DFT results

Q: What does PBEsol give for TaFeRh2 in P4/mmm (on the lattice of TaRuRh2)?
A: The average nearest-neighbor distance is 2.711 Å and the average of the 12 shortest interatomic distances from the Fe site is 2.721 Å.

Q: What does r2SCAN+D3(BJ) give for MgNbVO₂F₈ in Cm (uniaxial [100] strain of +3.6%, laterally clamped)?
A: The average nearest-neighbor distance is 1.817 Å, the min. F–1NN distance is 1.827 Å and the maximum distance from F to its first-shell neighbors is 2.027 Å.

Task: estimate the r²SCAN result for LiTiRhPb in F-43m (lattice fixed to that of LiZrRhPb).
Answer: average nearest-neighbor distance 2.825 Å and average of the 8 shortest interatomic distances from the Ti site 2.825 Å

Task: estimate the r²SCAN result for TiRu2RhAl2 in Cmmm (+2.4% uniaxial strain along [010], other dimensions held).
Answer: average nearest-neighbor distance 2.621 Å, min. Ru–1NN distance 2.620 Å and maximum distance from Ru to its first-shell neighbors 2.630 Å

Task: estimate the r²SCAN result for A-type Y2O3 in P-3m1 (+5.4% shear strain between [0001] and [11-20]).
Answer: average nearest-neighbor distance 2.252 Å, min. Y–1NN distance 2.195 Å and maximum distance from Y to its first-shell neighbors 2.650 Å

Q: What does r²SCAN give for SrGa2P2 in P63/mmc (on the lattice of SrAl2P2)?
A: The average nearest-neighbor distance is 2.580 Å and the average of the 4 shortest interatomic distances from the Ga site is 2.460 Å.

Q: What does HSE06 give for Mg₂GeO₄ in Imma (uniaxial [001] strain of +2%, laterally clamped)?
A: The average nearest-neighbor distance is 1.867 Å, the min. Mg–1NN distance is 2.043 Å and the maximum distance from Mg to its first-shell neighbors is 2.166 Å.

Q: What does r²SCAN give for coloradoite (HgTe) (-4.5% (001) biaxial strain, out-of-plane dimension fixed)?
A: The average nearest-neighbor distance is 2.762 Å, the min. Te–1NN distance is 2.762 Å and the maximum distance from Te to its first-shell neighbors is 2.762 Å.

Q: What does r²SCAN give for Sn₃Se₂Te in P2₁/m (remark: doubtful)?
A: The average nearest-neighbor distance is 2.976 Å and the c-axis lattice parameter is 10.76 Å.

Task: estimate the r²SCAN result for monoclinic HfO2 in P21/c (+1.12% shear strain between [001] and [010]).
Answer: average nearest-neighbor distance 2.073 Å, min. O–1NN distance 2.039 Å and maximum distance from O to its first-shell neighbors 2.254 Å

Task: estimate the r²SCAN result for HfZrNiSi₃ in Amm2 (lattice fixed to that of HfTiNiSi₃).
Answer: average nearest-neighbor distance 2.515 Å and average of the 10 shortest interatomic distances from the Zr site 2.683 Å

Task: estimate the r²SCAN result for AgInSe2 in R-3m (+1.5% biaxial strain in the (11-20) plane, other dimensions held).
Answer: average nearest-neighbor distance 2.804 Å, min. Se–1NN distance 2.777 Å and maximum distance from Se to its first-shell neighbors 2.919 Å

Task: estimate the r²SCAN result for NbO in R-3m (on the lattice of VO).
Answer: average nearest-neighbor distance 2.102 Å and average of the 6 shortest interatomic distances from the Nb site 2.102 Å

Task: estimate the r²SCAN result for ordered Zr₀.₂₅Ti₀.₇₅Cu in P4mm (lattice fixed to that of ZrTi₃Au₄).
Answer: average nearest-neighbor distance 2.765 Å and average of the 14 shortest interatomic distances from the Cu site 2.996 Å

Q: What does r²SCAN give for Ti2NbTa3N6 in R3 (on the lattice of Ti2NbMo3N6)?
A: The average nearest-neighbor distance is 2.147 Å and the average of the 6 shortest interatomic distances from the Ta site is 2.170 Å.

Q: What does PBEsol give for Lu2Ni2GeSi in P-6m2 (on the lattice of La2Ni2GeSi)?
A: The average nearest-neighbor distance is 2.598 Å and the average of the 12 shortest interatomic distances from the Lu site is 3.166 Å.

Q: What does PBEsol give for Ga₂BP₃ in I-4m2 (lattice fixed to that of Al₂BP₃)?
A: The average nearest-neighbor distance is 2.203 Å and the average of the 4 shortest interatomic distances from the Ga site is 2.320 Å.

Task: estimate the PBEsol result for BaCdTe₂ in I-4m2 (lattice fixed to that of BaCuTe₂).
Answer: average nearest-neighbor distance 2.847 Å and average of the 4 shortest interatomic distances from the Cd site 2.631 Å

Task: estimate the r²SCAN result for SrPbF₆ in R-3 (lattice fixed to that of BaPbF₆).
Answer: average nearest-neighbor distance 2.170 Å and average of the 12 shortest interatomic distances from the Sr site 2.827 Å

Task: estimate the HSE06 result for MgCd₃SeTe₃ in R3m ([11-20]–[0001] shear strain: +2.4%).
Answer: average nearest-neighbor distance 2.758 Å, min. Cd–1NN distance 2.668 Å and maximum distance from Cd to its first-shell neighbors 2.838 Å

Q: What does r²SCAN give for ordered TaGe₀.₅Si₁.₅ in P4/nmm (lattice fixed to that of W₂GeSi₃)?
A: The average nearest-neighbor distance is 2.611 Å and the average of the 10 shortest interatomic distances from the Ta site is 2.641 Å.

Q: What does r²SCAN give for Rb₂CrBr₄ in I4/mmm (lattice fixed to that of Rb₂CrCl₄)?
A: The average nearest-neighbor distance is 2.715 Å and the average Br-site bond length (first coordination sphere) is 2.537 Å.

Q: What does r²SCAN give for cubic CeO₂ (+1.5% (111) biaxial strain, out-of-plane dimension fixed)?
A: The average nearest-neighbor distance is 2.354 Å, the min. Ce–1NN distance is 2.354 Å and the maximum distance from Ce to its first-shell neighbors is 2.385 Å.

Q: What does PBEsol give for HgBiAs in R3m (on the lattice of HgSbAs)?
A: The average nearest-neighbor distance is 2.849 Å and the average of the 3 shortest interatomic distances from the Bi site is 2.799 Å.